Computed values

1. vitreous LaAlO3, one Ar atom, at one cell's bottleneck, in a ring of 5 Al and 5 O atoms, centred 1.63 Å from the nearest atom of the undisturbed glass, closest contact Ar to O 2.51 Å, at the transition state: r2SCAN+rVV10 (remark: a learned potential made the glass; bonds of the glass change; one of the path's saddles is unconfirmed, so the barrier may be too low) atoms-in-molecules (AIM) charge on argon -0.10 e, maximum displacement d_max of any glass atom 1.12 Å, distortion energy of the glass matrix 1.08 eV
2. 6-cation-layer free-standing (0001) slab of hexagonal wurtzite AlN (P63mc), 2×2 surface unit cell, area 33 Å², 3 Cl⁻ added to the positively charged face and an equal number of H⁺ to the negatively charged face: r2SCAN on r2SCAN+rVV10 geometries (remark: not checked against measurements; the bare film is only metastable) reaction energy ΔE per +/− charge pair deposited on the surfaces of the adsorbate-free slab, with HCl as reactant (negative if downhill) -5.212 eV
3. beta-Ga2O3, Zn(Ga), Ga site in a shell of 4 O, mean radius 1.84 Å, charge states 0 and -1 with net moments of 1 μB and 0 μB respectively, the -1 state being metastable: DD-r2SCAN + one-dimensional multiphonon theory with HSE06 coupling (remark: the host also self-traps holes; from an extrapolated curve; near or past the s-wave limit, so it only shows fast capture; such values missed their lab check badly, and real capture can be far faster) hole-capture cross section of the -1 charge state at room temperature, direct multiphonon process 1.2e-14 cm²
4. (11-20) surface of 4H-SiC with H adsorbed on the remaining sites, reaction SiH2Cl* + H* → SiH2* + HCl(g) (elimination from an adsorbed fragment; the group's Cl leaves with the other site's H) at two bonded surface atoms (Si-SiH2Cl and C-H), 1.07 nm² surface cell: HSE06-D3(BJ)//r2SCAN+rVV10 with a ωB97M-V cluster correction (remark: not checked against measurements; the reference surface relaxed to a lower form) energy barrier 3.83 eV, ΔE‡_rev (adsorbed products → TS) 0.94 eV
5. unpassivated germanium (100) in the p(2×2) tilted-dimer structure, N atom (in C2H6N; bonded to 2 C, and to Ge of the surface) of the adsorbed product of the step Hf(NMe2)3* → Hf(NMe2)2* + NMe2* (earlier: Hf(NMe2)4 dissociates at its bond to NMe2), adsorbate coverage of 0.78 per nm²: PBEsol ΔSCF on r2SCAN+rVV10 geometries (remark: its lab check passed, but had no case like this; the product may have lower forms) N 1s BE (vs. E_vac of the adsorbate-free surface, one-point calibration to experiment) 402.83 eV
6. the reaction Mo((CH3)3CN)2Cl2(g) + 3/2 CH3OH(g) → Mo(s) + 2 CH3C(CH3)NH(g) + 3/2 CO(g) + 2 CH4(g) + 2 HCl(g): RPBE//rev-vdW-DF2 (remark: this method missed its lab check, putting depositions too far uphill) reaction energy from total electronic energies 2.27 eV, reaction free energy at 200 °C with each gas at 1 bar -1.78 eV, reaction free energy at 300 °C with each gas at 1 bar -2.51 eV, reaction free energy at 400 °C with each gas at 1 bar -3.24 eV
7. bare diamond(100), with symmetric dimers (2×1), surface C atom (bonded to 3 C, and to C of the adsorbate; 0.2 Å above the adsorbate-free surface's top heavy atom; one of 2 alike) beside reacted AlMe2Cl (split into CH2AlCl (on C), CH3 (on C) and H (on C)), coverage 0.99 per nm²: HSE06 ΔSCF on r2SCAN+rVV10 geometries (remark: its lab check passed, but had no case like this; other products may be lower) C 1s BE (vs. E_vac of the adsorbate-free surface, one-point calibration to experiment) 290.71 eV, EB(C 1s) − EB(substrate C 1s) -0.29 eV
8. O vacancy near the SiO2/Al0.25Ga0.75N interface, polar faces of Al0.25Ga0.75N, 1.0 Å into the amorphous SiO2 from interface 1, the metal face, (0001), of Al0.25Ga0.75N against SiO2, total charge +2, reaction: H in the O vacancy + H on a nearby anion → the vacancy + H2: r2SCAN + harmonic transition-state theory (remark: one path at one site in one model; the H2 is bound to the site; only H's modes are counted, with one too many at the saddle; no tunnelling; not checked against measurements) H/D KIE for the forward step at 125 °C 1.5, H/D KIE for the forward step at 400 °C 1.1
9. α-cristobalite SiO2(101) with 4.9 single silanols per nm², band of the rock of CH3 bonded to N (mixed with the antisymmetric N-C stretch of CH3 bonded to N; the 3rd highest in wavenumber of 3 such; 6 modes per cell) at the reacting site after the step Mg-O-H* + Hf(NMe2)4 → Mg-O-Hf(NMe2)3* + HNMe2 (earlier: MgCp2 binds at O-H and loses Cp as CpH, then H2O replaces the grafted group's Cp with OH, releasing CpH), 1.6 nm² cell: r2SCAN+rVV10 (remark: the product may have lower forms) relative contribution of the named vibration to the band 80 %
10. clean β-Si3N4(0001) slab, N atom (bonded to 2 C and Zr) of intact adsorbed Zr(NEtMe)4, adsorbate coverage of 0.67 per nm²: r2SCAN on r2SCAN+rVV10 geometries (remark: the surface is metastable, as it has a lower form; partly dissociated, with a bond stretched by over 18%) ground-state QTAIM charge of N -1.28 e, final-state Bader charge of N, including the core-hole charge -1.20 e, adsorbate's uptake of Bader electrons in response to core ionisation (overstates the charge transfer) 0.28
11. bare Cu(110) surface, band of the rock of CH3 bonded to N (the 2nd highest in wavenumber of 4 such; one mode per cell) at the reacting site after the step SiMe3(NMe2) → SiMe3* + NMe2*, 1.1 nm² supercell: DFT-PBEsol (remark: such values missed their lab check in r2SCAN+rVV10; the product may have lower forms) wave number (harmonic) 1089 1/cm
12. bare (001) surface of monoclinic HfO2, N atom (bonded to H and 2 C, and to Hf of the surface) of intact adsorbed HNMe2, adsorbate coverage of 0.95 per nm²: HSE06 ΔSCF on r2SCAN+rVV10 geometries (remark: not checked against measurements; the surface is metastable, as it has a lower form) N 1s core-level binding energy shift relative to N bonded to H and 2 C in HNMe2 vapor 1.08 eV
13. WC in P-6m2, dissolved Ca, rich limits set by the pure elements or spontaneous vacancies, ignoring other compounds: RPBE on r2SCAN geometries (remark: the same calculation in r2SCAN missed its lab check; may not be converged with the cell's size; this route is in doubt) Q (V_W mechanism, equilibrium, W-rich, from the most stable site) 8.85 eV, activation energy for W-vacancy-mediated diffusion at equilibrium under C-rich conditions, referenced to the most stable site 8.44 eV
14. oxygen vacancy with an added hydrogen atom near the interface of monoclinic HfO2(001) deposited on amorphous SiO2, located in the monoclinic-phase HfO2, 5.9 Å off interface #1: DFT-HSE06 (remark: one site in one model; its depth differs with its charge) integrated spin density in charge state -1 0.00 μB, shortest bond length of the H atom, to Hf, charge state -1 1.900 Å, IAO-based partial atomic charge on H at total charge -1 -0.23 e
15. amorphous In-Zn oxide (In:Zn = 1:5), O atom (bonded to 1 In and 2 Zn; 2.16 Å from the defect) at an O vacancy (charge +2; the missing O was bonded to 1 In and 3 Zn; nearest metals Zn at 2.0 Å, Zn at 2.2 Å, Zn at 2.5 Å, In at 2.6 Å and In at 3.3 Å): DFT-r2SCAN (remark: not checked against measurements; a learned potential made the glass; without the cell's charged background, about 0.2 eV higher per unit of positive charge; with the core hole its sign may differ) O 1s XPS binding energy shift (initial-state approximation) referenced to the mean of all O sites in the defect-free film 0.07 eV, O 1s binding energy shift in the initial-state approximation, relative to the same atom without the defect 0.32 eV
16. gaseous CrBr3, name: chromium tribromide: binary-encounter-Bethe (BEB) theory on G0W0 levels//ωB97X-D3(BJ) (remark: not checked against measurements) maximum of the total ionization cross section σ_ion(E) for electron collisions 15.7 Å², electron energy E_max at peak ionization cross section 67 eV
17. Ge-Ge bond cleavage in Ge(GeH3)(OH)2-GeH3 (a cluster model of germanium) by HF2⁻ in aqueous solution, plus 4 explicit H2O, etchant conc. 1 M, proceeding directly with no adduct on a path other than the lowest found: r2SCAN-D4/SMD//B3LYP-D4 (remark: this method missed its lab check; ωB97M-V's barriers for Ge and SiGe are far above those from measured etch rates) ΔG‡(25 °C, largest rise from reactants or any earlier minimum) 107.2 kJ/mol
18. cobalt silicide (CoSi2) in Fm-3m, no. 225, freestanding (100) thin film (t = 1.24 nm), 9-atomic-layer slab, Si termination on both surfaces, ordered O overlayer adsorbed on the upper one at a coverage of 7.1 atoms/nm², 300 K, current ∥ [011], atomic-sphere projection: DFT-r2SCAN (remark: magnetic here, unlike the bulk, perhaps spuriously) relative contribution of atomic layer 6 from the top (cobalt) to the ballistic conductance 17.8 %, relative contribution of atomic layer 7 from the top (silicon) to the ballistic conductance 5.1 %, relative contribution of atomic layer 8 from the top (cobalt) to the ballistic conductance 27.2 %, relative contribution of atomic layer 9 from the top (silicon) to the ballistic conductance 13.9 %
19. tantalum silicide (Ta2Si) in I4/mcm, no. 140, isolated [001] nanowire with a diameter of 0.98 nm, made, 24 atoms/cell, cell formula Ta16Si8: DFT-r2SCAN (remark: partly reconstructed from the ideal cut; magnetic here, unlike the bulk, perhaps spuriously; functionals differ widely on its moments) electronic density of states at the Fermi energy, N(EF) 0.493 states/(eV atom)
20. F-43m InP host with antimony incorporated at 1.56% of the phosphorus lattice positions (3.1×10²⁰ cm⁻³), without spin-orbit coupling, r2SCAN+rVV10 cell size and shape kept as before doping, periodically spaced neutral dopants: DFT-r2SCAN (remark: not checked against measurements) conduction-band velocity normalised to the undoped value, after correction for supercell folding, at the energy to which one electron per dopant would fill the band 1, unfolded conduction-band spectral weight at the Fermi level expected for one electron per dopant 98 %, Sb contribution to the conduction band at the energy reached by filling it with one electron per dopant 0.3 %, CB weight on replaced host atom (undoped, at EF for n = N_dopant) 0.6 %
21. alpha-GaN, Mg(Ga)-V(Ga) complex, spin magnetic moments of 2 and 1 μB in charge states +2 and +1, respectively: HSE06 + one-dimensional multiphonon theory (remark: the same atoms are lower as another defect; the carrier changes its orbital on the way; from an extrapolated curve; such values missed their lab check badly, and real capture can be far faster) hole-capture cross section of the +1 charge state at room temperature, direct multiphonon process 3.1e-18 cm², hole-capture cross section of the +1 charge state at 150 K, direct multiphonon process 7e-19 cm², hole-capture cross section of the +1 charge state at 450 K, direct multiphonon process 5.6e-18 cm², hole capture coefficient Cp at room temperature by direct multiphonon capture, initial charge state +1 3.1e-11 cm³/s, thermal activation energy of σp near 300 K, hole capture by the defect in charge state +1 0.04 eV
22. amorphous InGaZnO4 with a surface OH density of 6.9 nm⁻², band of the torsion of OH bonded to Ga (one mode per cell) at the reacting site before the step O-H* + SiH3(NiPr2) → O-SiH3* + HNiPr2, 1.2 nm² supercell: DFT-PBEsol (remark: such values missed their lab check in r2SCAN+rVV10; one small patch, and a learned potential made the glass) wave number (harmonic) 580 1/cm
23. tetragonal rutile SnO2, Bi(Sn), charge 0, spin 1/2, about D2h symmetry, nucleus: Sn with 6 O at 2.04 to 2.07 Å, 3.76 Å from the atom with the most spin, mean of 4 alike: r2SCAN on HSE06 geometries site spin magnetisation (Voronoi-cell integration) 0.003 electrons
24. WOCl4 adsorbate on tetragonal WSi2(112) (Si termination) precovered with N(CH3)2 at 3.2 nm⁻², 1.24 nm² surface supercell: r2SCAN+rVV10//rev-vdW-DF2 (remark: the same calculation in rev-vdW-DF2 missed its lab check on clean surfaces; an adsorbed state may be short-lived) ΔE_ads relative to the clean surface (positive = weaker adsorption) 0.11 eV